Computed values

BCaN₃Sr₂ (space group P4/mmm) / PBEsol (remark: doubtful) / reciprocal of the direction-averaged inverse hole effective mass 0.623 m_e